Computed values

compound  symmetry  case  theory  remark  result
rhombohedral sodium thallium indium fluoride Na2TlInF6  R3, rhombohedral  -  SevenNet-0 (machine-learned potential)  -  lowest optical phonon at the zone centre (negative if imaginary) 48.97 cm⁻¹
tetragonal Ca-La-Zn compound CaLa2Zn  P4/mmm, tetragonal  -1.6% biaxial strain in the (100) plane  r2SCAN  -  lowest optical phonon at the zone centre (negative if imaginary) 71.90 cm⁻¹
tetragonal magnesium cadmium selenide MgCdSe2  P4/mmm, tetragonal  -  HSE06  -  lowest optical phonon at the zone centre (negative if imaginary) 53.76 cm⁻¹
AlB2-type tantalum diboride  P6/mmm, hexagonal  -  PET-MAD-S 1.6 (machine-learned potential)  -  lowest optical phonon at the zone centre (negative if imaginary) 418.9 cm⁻¹
BaFeO3  Pm-3m  -  r2SCAN  -  lowest optical phonon at the zone centre (negative if imaginary) 63.85 cm⁻¹
monoclinic strontium calcium lead sulfide Sr2CaPbS4  P2/m, monoclinic  -  PBEsol  -  lowest optical phonon at the zone centre (negative if imaginary) 59.98 cm⁻¹; mean electronic relative permittivity 6.127; long-wavelength refractive index (mean over directions) 2.475
rhombohedral yttrium molybdenum oxide Y6MoO12  R-3, rhombohedral  +1.5% uniaxial strain along [11-20]  PBEsol  -  lowest optical phonon at the zone centre (negative if imaginary) 103.8 cm⁻¹; mean electronic relative permittivity 4.915; long-wavelength refractive index (mean over directions) 2.217
cubic Nb-Pt-Ga compound NbPtGa  F-43m, cubic  -  PET-OMat-S (machine-learned potential)  -  lowest optical phonon at the zone centre (negative if imaginary) 181.8 cm⁻¹
Ta2CdC  P63/mmc  -  PET-MAD-S 1.6 (machine-learned potential)  -  lowest optical phonon at the zone centre (negative if imaginary) 42.62 cm⁻¹
triclinic AgAuN4Te2  P-1, triclinic  -  r²SCAN+D3(BJ)  -  lowest optical phonon at the zone centre (negative if imaginary) 37.42 cm⁻¹
monoclinic YSAt  P2_1/m, monoclinic  -  LDA  -  lowest optical phonon at the zone centre (negative if imaginary) 41.73 cm⁻¹
tetragonal scandium indium nitride Sc4InN5  I4/m, tetragonal  -  PBEsol  -  lowest optical phonon at the zone centre (negative if imaginary) 166.0 cm⁻¹; mean electronic relative permittivity 10.07; mean linear thermal expansion coefficient at 300 K 8.338 10⁻⁶/K; thermal expansion coefficient across the c axis at 300 K 8.284 10⁻⁶/K; thermal expansion coefficient along the c axis at 300 K 8.447 10⁻⁶/K; mean Grüneisen parameter at 300 K 1.828
orthorhombic Nb-Pt compound NbPt2  Immm, orthorhombic  -1.6% biaxial strain in the (001) plane  r2SCAN  -  lowest optical phonon at the zone centre (negative if imaginary) 111.8 cm⁻¹
MgZr3  Cmcm  -  r2SCAN  -  lowest optical phonon at the zone centre (negative if imaginary) 64.90 cm⁻¹
orthorhombic arsenic trifluoride  Pna2_1, orthorhombic  at 4.5 GPa  r²SCAN+D3(BJ)  -  lowest optical phonon at the zone centre (negative if imaginary) 29.78 cm⁻¹
tetragonal Sr-Mg-Ag-Sn compound SrMgAgSn2  I-4m2, tetragonal  -  AM05  -  lowest optical phonon at the zone centre (negative if imaginary) 41.32 cm⁻¹
hexagonal SrCaOTe  P6_3mc, hexagonal  -  HISS  -  lowest optical phonon at the zone centre (negative if imaginary) 47.89 cm⁻¹
RuZnGa2  P4/mmm  -  PBEsol  -  lowest optical phonon at the zone centre (negative if imaginary) 68.85 cm⁻¹
tetragonal Cs2HgGeSe4  I-42m, tetragonal  -3.6% uniaxial strain along [110]  r2SCAN  -  lowest optical phonon at the zone centre (negative if imaginary) 33.30 cm⁻¹; mean electronic relative permittivity 5.142; long-wavelength refractive index (mean over directions) 2.268
hexagonal Ti-Ta-Cu compound TiTaCu2  P-6m2, hexagonal  -  EAM (force field)  -  lowest optical phonon at the zone centre (negative if imaginary) 55.81 cm⁻¹
monoclinic lithium hydrogen selenide  Cc, monoclinic  -1.6% uniaxial strain along [001]  r2SCAN  -  lowest optical phonon at the zone centre (negative if imaginary) 81.33 cm⁻¹
orthorhombic tantalum aluminum carbide Ta3AlC  Cmcm, orthorhombic  on the lattice of Ta3GaC  PET-OMAD-S (machine-learned potential)  -  lowest optical phonon at the zone centre (negative if imaginary) 89.59 cm⁻¹
SrCu2O3  Pmmn  -0.5% uniaxial strain along [001]  r2SCAN  doubtful: the result may have an error that comes from the set-up or the analysis  lowest optical phonon at the zone centre (negative if imaginary) 123.0 cm⁻¹
cubic Sr6SnGeNF  F-43m, cubic  -  SG4  -  lowest optical phonon at the zone centre (negative if imaginary) -35.69 cm⁻¹
orthorhombic Ag-Al compound AgAl3  Pmmm, orthorhombic  on the lattice of NiAl3  BEEF-vdW  -  lowest optical phonon at the zone centre (negative if imaginary) 137.3 cm⁻¹
Ta2WSiC4  P3m1  -0.8% biaxial strain in the (0001) plane  PBEsol  -  lowest optical phonon at the zone centre (negative if imaginary) 52.78 cm⁻¹
orthorhombic indium gallium arsenide InGa3As4  Pmm2, orthorhombic  -  PET-OMAD-S (machine-learned potential)  -  lowest optical phonon at the zone centre (negative if imaginary) 49.90 cm⁻¹
cubic Zn-Sn compound Zn2Sn  Fm-3m, cubic  -  r2SCAN  -  lowest optical phonon at the zone centre (negative if imaginary) 108.0 cm⁻¹
SrCaNBr  P-3m1  -  PBEsol  -  lowest optical phonon at the zone centre (negative if imaginary) 51.33 cm⁻¹; mean electronic relative permittivity 5.131; long-wavelength refractive index (mean over directions) 2.265; birefringence (extraordinary less ordinary index) -0.037
In3AlAs2Sb2  Cmm2  +0.5% uniaxial strain along [010]  r2SCAN  -  lowest optical phonon at the zone centre (negative if imaginary) 46.02 cm⁻¹
In3Ga5P2As6  R3m  -  PET-OMAD-S (machine-learned potential)  -  lowest optical phonon at the zone centre (negative if imaginary) 24.60 cm⁻¹
trigonal scandium aluminum nitride ScAl3N4  P3m1, trigonal  +0.5% biaxial strain in the (0001) plane  r2SCAN  -  lowest optical phonon at the zone centre (negative if imaginary) 124.9 cm⁻¹; mean lattice thermal conductivity at 300 K 92.28 W/(m K); lattice thermal conductivity across the c axis at 300 K 117.2 W/(m K); lattice thermal conductivity along the c axis at 300 K 42.45 W/(m K); mean lattice thermal conductivity at 300 K with a single isotope of each element 92.35 W/(m K)